First-principles data

Crystal; Symmetry; System; Functional; Remark; Result
4H-Ag; P63/mmc; Si substituting for Ag (site 1 of 2), 1 in 36; r²SCAN; -; "a 2.902 Å; unit-cell edge length c 9.445 Å; mean dopant-site bond length (CN = 12) 2.877 Å; atomic volume change ΔΩ/Ω_0 -0.572 %"
Ta2Pt; I4/mmm; (110) surface, 9.9 Å film; PBEsol; -; γ_surf 3.00 J m-2
CaInAs; P4/nmm; -; PBEsol; -; density of states within about 0.2 eV of the Fermi energy 0.316 states/eV per atom
BiNiF6; R-3; -; HSE12s; -; "density of states within about 0.4 eV of the Fermi energy 0.053 states/eV per atom; largest local spin magnetic moment μ_spin 1.789 μ_B"
RhPt5In2; Pbam; point defect Pt_Rh^0, 32-atom cell, from the pure elements; MS-PBEl; doubtful: it includes the strain energy of another functional's geometry; formation energy -0.26 eV
Ta4Mo(101) surface; I4/mmm; 9.5 Å film; r2SCAN+SOC; -; density of states within about 0.2 eV of the Fermi energy 1.002 states/eV per atom
Sb6S3Se2Te4; Cm; isolated sheet, 1 layer; r2SCAN+D3(BJ); doubtful; IP 5.19 eV
CaNiAgGe(101) surface; P4/nmm; 11.0 Å film; HSE06; -; electron work function 3.44 eV
Zr2WMoS8; Pmm2; -; r²SCAN; -; density of states within about 0.4 eV of the Fermi energy 0.510 states/eV per atom
V2Pd9Bi; P4/mmm; point defect Va_Pd^0 (site 3 of 4), 24-atom cell; r²SCAN; -; "density of states within about 0.4 eV of the Fermi energy 0.771 states/eV per atom; DOS spin polarization near E_F 48.85 %; M_tot per cell 6.364 μ_B; largest local spin magnetic moment μ_spin 1.828 μ_B"
Pt4S3Se3Te2; P1; -; HSE06+D3(BJ); -; density of states within about 0.4 eV of the Fermi energy 0.193 states/eV per atom
Co5Pd; P4/mmm; -; PBEsol; -; "a 2.542 Å; unit-cell edge length c 10.39 Å"